r2SCAN run on Co4As3P in Pm finished: energy of formation = -0.26 eV/atom
r2SCAN run on MoNb2Ta in F-43m, No. 216 finished: energy of formation = -0.07 eV/atom